Simulation summary

Q: What does RPBE//rev-vdW-DF2 give for the reaction MoO2(C2H5)I* → MoO2(C2H4)I* + H* on Mo(110)?
A: The activation energy (E_a) relative to the adsorbed reactant state is 0.84 eV.

Task: estimate the RPBE//rev-vdW-DF2 result for the reaction Ru(CH3NC(CH2)NCH3)(Me-amd)(CO)2* → Ru(Me-amd)(CO)2* + CH3NC(CH2)NCH3* on Ru(10-11) (Me-amd: N,N'-dimethylacetamidinate).
Answer: activation energy (E_a) relative to the adsorbed reactant state 0.52 eV